DFT results

Q: What does r2SCAN+rVV10 shifted to the HSE06 gap give for orthorhombic C₁₂H₂₀Si₂ (No. 20)?
A: The direct absorption onset at α = 1 μm⁻¹ is 6.14 eV, the calculated E_onset − Eg is 0.09 eV, the direct absorption onset at α = 10 μm⁻¹ is 6.39 eV, the coefficient of direct absorption for 589 nm light is 0.00 per μm and the limiting efficiency of a 0.5-micrometre-thick solar cell based on the direct absorption spectrum is 0.0 %.